Simulation summary

compound & space group & method & average volume per atom [Å^3/atom] \\
\hline
tetragonal In7PSb6 & I-4m2, #119 & DFT (LDA) & 32.3 \\